Simulation summary

Formula & Space group & Theory & E$_{form}$ [eV/atom] \\
\hline
InAsS & #62 & r2SCAN+rVV10 & -0.49 \\
Mg$_2$GeTa$_2$O$_9$ & #161 & HSE06 & -2.60 \\